Computed values

## ordered Ge0.25Si0.75 (Pmmn, orthorhombic)
rev-vdW-DF2 results
remark: doubtful: it includes the strain energy of another functional's geometry
formation enthalpy: 0.02 eV atom⁻¹